compound & case & functional & highest harmonic frequency [cm⁻¹] \\
\hline
[Ti(C4H3O6)(OH)2(H2O)]⁻(aq) & distorted octahedral, singlet, ligand bound by 1 alcohol O and 2 carboxyl O, protonated at alcohol O; ligand, in any protonation state: L-tartrate & B3LYP-D4/C-PCM with no outer waters & 3816 \\
aqueous [Fe(C2H3O2)(OH)(H2O)4]⁺ ion & octahedral, sextet, ligand bound by 1 carboxyl O; ligand, in any protonation state: acetate & B3LYP-D4/C-PCM with no outer waters & 3814 \\
[Mg(C3H2O4)(H2O)4] in water & octahedral, singlet, ligand bound by 2 carboxyl O; ligand, in any protonation state: malonate & B3LYP-D4/C-PCM with no outer waters & 3843 \\
[Ga(C6H4O2)2(H2O)]⁻(aq) & trigonal bipyramidal, singlet, ligand bound by 4 phenolic O; ligand, in any protonation state: catecholate & B3LYP-D4/C-PCM with no outer waters & 3803 \\
[Ge(C4H3O6)(OH)3]²⁻(aq) & trigonal bipyramidal, singlet, ligand bound by 1 alcohol O and 1 carboxyl O, protonated at alcohol O; ligand, in any protonation state: L-tartrate & B3LYP-D4/C-PCM with no outer waters & 3806 \\
aqueous [HfCl2(OH)4]²⁻ & octahedral, singlet & B3LYP-D4/C-PCM with no outer waters & 3843 \\
aqueous [Si(C2H2O3)(OH)3]⁻ & trigonal bipyramidal, singlet, ligand bound by 1 alcohol O and 1 carboxyl O; ligand, in any protonation state: glycolate & B3LYP-D4/C-PCM with no outer waters & 3839 \\
aqueous [Ga(C6H6O7)(H2O)4]⁺ ion & octahedral, singlet, ligand bound by 1 alcohol O and 1 carboxyl O, protonated at carboxyl O ×2; ligand, in any protonation state: citrate & B3LYP-D4/C-PCM with no outer waters & 3799 \\
aqueous [Al(NO3)(OH)(H2O)4]⁺ ion & octahedral, singlet, ligand bound by 1 O; ligand, in any protonation state: nitrate & B3LYP-D4/C-PCM with no outer waters & 3855 \\
aqueous [Pd(OH)2(H2O)4]²⁺ & octahedral, singlet & B3LYP-D4/C-PCM with no outer waters & 3760 \\
aqueous [Sc(SO4)(H2O)5]⁺ & pentagonal bipyramidal, singlet, ligand bound by 2 sulfuryl O; ligand, in any protonation state: sulfate & B3LYP-D4/C-PCM with no outer waters & 3828 \\
aqueous [Ni(CHO2)(H2O)5]⁺ ion & octahedral, triplet, ligand bound by 1 carboxyl O; ligand, in any protonation state: formate & B3LYP-D4/C-PCM with no outer waters & 3825 \\